Computed values

SrMgGe (space group Pnma), (100) surface, ending in Sr over Mg, from the bulk band edges; r²SCAN; ionization energy 1.9 eV
Ga2SiS (space group I-42d), S_{i}, at the allowed chemical potentials that minimize its formation energy; r2SCAN with HSE06 band edges (remark: further charges may be stable); formation energy with Fermi level at valence band top (charge 0) 2.43 eV; formation energy with Fermi level at valence band top (charge -1) 4.31 eV; formation energy with Fermi level at valence band top (charge -2) 6.07 eV
Sn2Sb2Te5 (space group P-3m1); HSE; computed layer band gap 0.22 eV
monoclinic zirconia (space group P2_1/c), Ca_{Zr}–Mg_{Zr} complex; PBE0 (remark: the host may rearrange around Ca_Zr–Mg_Zr(0); the host may rearrange around Ca_Zr(0)); binding energy (positive if they attract) (Ca_Zr(0) + Mg_Zr(0) → Ca_Zr–Mg_Zr(0)) 0.85 eV